Ir-Au-Sn compound IrAuSn2 (space group P-3m1) by DFT-r2SCAN -> plasma frequency ω_p 6.5 eV, rms Fermi velocity 0.95 ×10⁶ m/s, spin-summed density of states at the Fermi energy 0.38 per eV per atom, λ 0.49, transport EPC parameter 0.48, phonon energy ħω where cumulative λ_tr(ω) reaches λ_tr/2 8.0 meV
Th-Co-Ga compound ThCoGa (space group P-62m) by PBEsol+SOC -> plasma frequency ω_p 3.0 eV, rms Fermi velocity 0.31 ×10⁶ m/s, spin-summed density of states at the Fermi energy 0.66 per eV per atom, λ 0.38, transport EPC parameter 0.38, phonon energy ħω where cumulative λ_tr(ω) reaches λ_tr/2 14 meV